DFT results

cubic TmCu4Ag in F-43m by r2SCAN -> formation enthalpy -0.26 eV per atom
Ti2MnIr2ZnAl2 in P-4m2 by r2SCAN -> Mn quadrupolar coupling constant C_Q (absolute value) 7.87 MHz, highest pure quadrupole resonance frequency of manganese 2.36 MHz, principal EFG component V_zz at the Zn site 0.47 ×10²¹ V/m², asymmetry parameter of the electric field gradient at Zn 0.00, Zn quadrupolar coupling constant C_Q (absolute value) 1.40 MHz, highest pure quadrupole resonance frequency of zinc 0.419 MHz
orthorhombic Pd3PtIn2 in Cmmm by r2SCAN -> real dielectric function ε_1(633 nm) -6.4, absorptive part ε_2 of the complex permittivity for 633 nm light 20
monoclinic CaNi3ZnAl in P2/m by r2SCAN -> computed band gap 0.00 eV
monoclinic RbGdFeO3 in P2_1/m by r²SCAN+U -> atomic volume 17.8 Å³ per atom
orthorhombic CH3Br in Cmc2_1 by r²SCAN+rVV10 -> principal EFG component V_zz at the C site 5.02 ×10²¹ V/m², asymmetry parameter of the electric field gradient at C 0.00, principal EFG component V_zz at the Br site 71.6 ×10²¹ V/m², asymmetry parameter of the electric field gradient at Br 0.01, Br quadrupolar coupling constant C_Q (absolute value) 534 MHz, highest pure quadrupole resonance frequency of bromine 267 MHz
BaPdO2 in P4/mmm by r2SCAN -> mean Bader effective charge Q_B of Ba 1.54 e, mean Bader effective charge Q_B of Pd 0.77 e, mean Bader effective charge Q_B of O -1.15 e
monoclinic BaBi in C2/m by r²SCAN+rVV10 -> α_s (opaque sample) 64 %, visible transmittance T_vis at a film thickness of 10 nm 38 %, energy width ΔE of the hyperbolic window 0.02 eV, avg. Im ε_inter for λ from 800 to 2500 nm 5.0